| formula | symmetry | functional | result |
|---|---|---|---|
| W4Sb2Se11 | P3 | optB86b-vdW | density ρ 7.14 g/cm3; formation energy with respect to competing phases 63 meV/atom |
| MgScSbO5 | Cmc2_1 | r2SCAN+rVV10 | density ρ 4.45 g/cm3; formation energy with respect to competing phases 53 meV/atom; cohesive energy per atom 5.58 eV atom⁻¹ |